DFT results

r2SCAN with independent particles and G0W0's gap, where absorption reaches 1 per μm predicts that hexagonal Al2CaO4 (remark: 0.54 eV above the gap) has a photon energy at α = 1 × 10⁴ cm⁻¹ of 7.89 eV.
DFT-PBE predicts that perovskite CaPdH3 (space group Pm-3m) has a V/N of 10 Å^3/atom.
DFT-r2SCAN gives tetragonal Zn2AuIr3Sc2 (space group P4/mmm) (spin-unpolarized) a formation energy from the elements of -0.7 eV/atom.
DFT-r2SCAN predicts that NH4GaHBr3 (space group P213) has a Vzz(Ga) of -14.33 10²¹ V/m², a Ga quadrupolar asymmetry parameter ηQ of 0.00, a ⁶⁹Ga nuclear quadrupole resonance frequency of 29.62 MHz and a CQ(⁶⁹Ga) of 59.24 MHz.
DFT-r2SCAN predicts that orthorhombic Rh8Eu3B6 (space group Fmmm) has a formation energy from the elements of -0.7 eV/atom.
DFT-HSE06 predicts that triclinic Hg3Te2O4F4 (space group P-1) has a calculated Eg of 4.2 eV.
DFT-r2SCAN predicts that monoclinic GaMg2CaN3 (space group Cm) has a calculated Eg of 1.8 eV.
DFT-HSE06 predicts that trigonal Th2N2S (space group P-3m1) has a formation energy from the elements of -2.2 eV/atom.
DFT-r2SCAN gives tetragonal ZnCu2Pt2 (space group I4/mmm) a density of 14.56 g/cc, a cohesive energy of the solid of 4.46 eV/atom and a density of states at the Fermi level of 0.289 per eV per atom.
DFT-r2SCAN predicts that α-NaFeO2-type HfSrN2 has a calculated direct gap Eg^dir of 1.23 eV.
DFT-r2SCAN gives trigonal Ta2Ti (space group P-3m1) a formation energy from the elements of 0.1 eV/atom.
DFT-HSE06 predicts that WOBr3 (space group P-1) has a calculated direct gap Eg^dir of 1.16 eV.
r2SCAN+rVV10 gives spinel Sc2MgTe4 a DOS effective mass of electrons mde of 0.42 m_e, an effective electron mass mn* in the direction of lowest mass of 0.45 m_e, a largest principal value of the conduction-band effective mass tensor of 0.45 m_e, a CB to CB+1 separation ΔE at the CBM k-point of 0.37 eV, a valence-band DOS effective mass of 1.28 m_e and a smallest principal effective mass of holes of 0.57 m_e.
r2SCAN+rVV10 predicts that orthorhombic CdTl2Se2 (space group Ibam) has a magnetic moment of 0.0 μB per atom.
DFT-r2SCAN gives cubic HgSrLi12 (space group Fm-3c) a bandwidth of hyperbolic dispersion of 0.00 eV, a chroma of 2, a color coordinate L* of 97, an a* of -1, a CIE 1976 colour parameter b* of 2 and a lowest principal plasma energy of 4.62 eV.
r2SCAN with independent particles and r2SCAN's gap, at long wavelengths gives trigonal GaBaSiH (space group P3m1) a static birefringence Δn (IPA) of 0.497 and an index of refraction n(λ → ∞) at the independent-particle level of 3.73.